crystal & symmetry & method & largest atomic moment [μB] & magnetisation [T] & size of the spin polarisation at Fermi level [%] & lead of parallel spins over the best other order [meV per magnetic atom] \\
\hline
ScFeC2 & P4/nmm & r2SCAN & 2.14 & 0.00 & 0.00 & -73 \\